First-principles data

MACE-MPA-0 (machine-learned potential) run on TiSi3VC5 [P3m1] finished: ΔHf = -0.15 eV atom⁻¹
DFT-LDA run on IrPtPdSi3 [P4mm] finished: ΔHf = -0.31 eV atom⁻¹
WC run on Ru4NiCu3Al8 [Amm2] (remark: doubtful: it includes the strain energy of another functional's geometry) finished: ΔHf = -0.54 eV atom⁻¹
DFT (PBEsol) run on MgScCuZn [P-43m] finished: ΔHf = -0.20 eV atom⁻¹